First-principles data

[PBE] MgZnW2O8 (P2): lattice constant a = 4.738 Å, lattice parameter b = 5.781 Å, lattice parameter c = 4.982 Å
[PBEsol] monoclinic Ta3NiSi4 (Pm), arsenic substitutional on silicon (next to 2 Ni, 3 Si and 4 Ta), x_As = 12.5%: lattice constant a = 4.918 Å, lattice parameter b = 3.775 Å, lattice parameter c = 6.408 Å, average nearest-neighbor distance at the 9-coordinate dopant site = 2.590 Å, ΔV_atom/V_atom = 1.477 %
[PBEsol] hexagonal ZrN (zirconium nitride) (P6_3/mmc), hafnium substitutional on zirconium, x_Hf = 12.5%: lattice constant a = 3.158 Å, lattice parameter c = 5.434 Å, average nearest-neighbor distance at the 6-coordinate dopant site = 2.255 Å, ΔV_atom/V_atom = -0.409 %
[PBEsol] CdHgZnSe3 (P3m1): lattice constant a = 4.197 Å, lattice parameter c = 10.38 Å, ρ_calc = 6.449 g/cc, mean nearest-neighbour distance = 2.543 Å, min. internuclear distance = 2.439 Å
[PBEsol] cubic PbGe (F-43m), aluminum substitutional on lead, x_Al = 25%: lattice constant a = 6.157 Å, average nearest-neighbor distance at the 4-coordinate dopant site = 2.521 Å, ΔV_atom/V_atom = -7.070 %
[PBE] trigonal Zr3CN2 (P-3m1): lattice constant a = 3.274 Å, lattice parameter c = 8.005 Å
[PBE] orthorhombic Pt3Ge2 (Cmcm): lattice constant a = 3.547 Å, lattice parameter b = 12.28 Å, lattice parameter c = 7.648 Å, ρ_calc = 14.56 g/cc, mean nearest-neighbour distance = 2.590 Å, mean nearest-neighbour (NN) distance of germanium for a coordination number of 7 = 2.620 Å
[PBE] orthorhombic SnGeO4 (Cmmm): lattice constant a = 6.527 Å, lattice parameter b = 6.645 Å, lattice parameter c = 3.087 Å, ρ_calc = 6.334 g/cc, mean nearest-neighbour distance = 1.952 Å, min. internuclear distance = 1.909 Å